1. zinc-blende SiGe (space group F-43m): PBE (remark: doubtful: it includes the strain energy of another functional's geometry) energy relative to the Cm structure 8.56 meV/atom
2. MgZnO2 (space group P3m1): WC (remark: doubtful: it includes the strain energy of another functional's geometry) energy relative to the Cm structure -1.19 meV/atom
3. ZnS (zinc sulphide) (space group P6_3/mmc, #194): PBEsol energy relative to the Cm structure 293.3 meV/atom
4. 3C-SiC (space group F-43m): PET-OMat-S (machine-learned potential) energy relative to the Cm structure -753.6 meV/atom
5. ordered Ga0.5Al0.5N (space group P3m1, #156): SevenNet-0+D3(BJ) (machine-learned potential) energy relative to the Cm structure 4.60 meV/atom
6. CuAu-ordered Ga0.5Al0.5As: MACE-MPA-0 (machine-learned potential) energy relative to the Cm structure -1.09 meV/atom
7. ordered Si0.5Sn0.5 (space group P6_3/mmc, #194): revPBE (remark: doubtful) energy relative to the Cm structure 60.13 meV/atom
8. NbVO4 (space group I-4m2, #119): AM05 (remark: doubtful: it includes the strain energy of another functional's geometry) energy relative to the Cm structure 20.46 meV/atom
9. ordered Ga0.5Al0.5Sb (space group P3m1, #156): PBEsol energy relative to the Cm structure 0.70 meV/atom
10. ordered In0.5Al0.5N (space group I-42d, #122): PBE energy relative to the Cm structure -44.23 meV/atom
11. InGaSe2 (space group P4/ncc): SevenNet-l3i5 (machine-learned potential) (remark: doubtful: it includes the strain energy of another functional's geometry) energy relative to the Cm structure 10.70 meV/atom
12. ZrCu (space group R-3m, #166): PBE (remark: doubtful: it includes the strain energy of another functional's geometry) energy relative to the Cm structure 311.6 meV/atom
13. rhombohedral cadmium metastannate: PBE energy relative to the Cm structure -126.2 meV/atom